- LiIn2SbTe2 (space group I-4m2): rev-vdW-DF2 (remark: doubtful: the gap is so narrow that the bands may be inverted) direction-averaged hole mass m_h (harmonic mean) 0.089 mₑ
- intermetallic TaNb2Cr2Mo (space group No. 65): r²SCAN longest Ta bond length in the first coordination shell 3.170 Å